DFT results

With r²SCAN, we obtain for a (11$\bar{2}$1) slab of Sc$_3$O in P6$_3$/mcm (O-terminated, with Sc beneath and, on the other side, Sc-terminated, with 2 Sc beneath) a mean surface energy of 1.31 J/m² and a mean tensile surface stress averaged over directions of 0.6 N/m. With r²SCAN, we obtain for a (101) slab of PdFeTeO$_6$ in P4$_2$nm (O-terminated, with FeO beneath and, on the other side, O-terminated, with Te, O and O beneath) a mean surface energy of 1.14 J/m², a filled surface states above valence top of 0.38 eV and a mean tensile surface stress averaged over directions of 0.1 N/m.